Computed values

AlGa4Zn3Ca2 [P-4m2], neutral Ca interstitial, cell size N_atoms = 30; DFT-LDA; mean density of states in a window of roughly ±0.4 eV centred on EF: 0.259 states/eV per atom
TiAgZnIn [P4mm], Sn substituting for In, 1 in 8; WC; mean density of states in a window of roughly ±0.4 eV centred on EF: 0.577 states/eV per atom
PtSi2 [Pnnm], Si-site Bi, 1 out of 16; GGA-PBEsol; mean density of states in a window of roughly ±0.4 eV centred on EF: 0.314 states/eV per atom
B2 RuTi, Ti-site Cu, 1 out of 16; r²SCAN; mean density of states in a window of roughly ±0.4 eV centred on EF: 0.347 states/eV per atom
CuPtNi7 [Fmm2]; SOGGA; mean density of states in a window of roughly ±0.4 eV centred on EF: 1.511 states/eV per atom; spin polarisation near the Fermi level: -58.48 %; maximum spin magnetic moment on a single atom: 0.619 μB
WTa2N3 [P3], W-site Sb, 1 out of 6; r²SCAN; mean density of states in a window of roughly ±0.4 eV centred on EF: 0.286 states/eV per atom
Ga2Ca2Sr [P4/mbm], Sr-site La, 1 out of 6; GGA-PBEsol; mean density of states in a window of roughly ±0.4 eV centred on EF: 0.813 states/eV per atom
La3P2 [R-3m], neutral La vacancy (3-fold site), 35-atom cell; r²SCAN; mean density of states in a window of roughly ±0.4 eV centred on EF: 0.800 states/eV per atom